Computed values

Q: What does HSE06 hybrid DFT give for LaNi2Zn5 in Immm, orthorhombic (remark: doubtful: it includes the strain energy of another functional's geometry)?
A: The formation energy per atom is -0.3 eV per atom.

Q: What does r2SCAN meta-GGA give for ZrTaCoNi3 in R3m?
A: The formation energy per atom is -0.2 eV per atom.

Task: estimate the r2SCAN meta-GGA result for Ti2CrRh in P4/mmm, tetragonal.
Answer: formation energy per atom -0.4 eV per atom

Task: estimate the SOGGA result for RbSc5Te8 in C2/m, monoclinic (remark: doubtful: it includes the strain energy of another functional's geometry).
Answer: formation energy per atom -1.2 eV per atom